Calculated properties

[LDA] tetragonal TiVN2 [#123]: volume = 8.7 A^3/atom
[LDA] tetragonal AgInGeSe4 [#82], neutral Ag monovacancy, 35-atom cell, chemical potentials of the pure elements (remark: doubtful: it includes the strain energy of another functional's geometry): formation energy = 1.29 eV
[GGA-PBEsol] CaSi3 [I4/mmm], As substituting for Si (site 2 of 2), 1 in 48: mean density of states in a window of roughly ±0.4 eV centred on EF = 0.346 states/eV per atom
[vdW-DF-cx] Mg2Cd3S3Se2 [Imm2] (remark: doubtful: it includes the strain energy of another functional's geometry): formation energy from the elements = -0.93 eV/atom
[GGA-PBEsol] trigonal ZrTaCSn [#164], B-for-C substitution (next to 6 Zr), 1 of 8 replaced (remark: doubtful): ΔE_sub = 0.88 eV
[r²SCAN] A-site-ordered perovskite LaRu4Cu3O12, F-for-O substitution, 1 of 24 replaced: a = 7.471 Å, average nearest-neighbor distance at the 3-coordinate dopant site = 2.085 Å, volumetric strain based on volume per atom = 0.837 %
[r²SCAN] HfTa7C8 [P2/m], neutral Hf-on-Ta antisite (site 2 of 5), 32-atom cell: avg. 1NN radial relaxation around the defect (+ outward, − inward) = 0.030 Å, maximum host-atom displacement = 0.030 Å
[r²SCAN] orthorhombic Li2ZrO3 [#65]: volume = 10.7 A^3/atom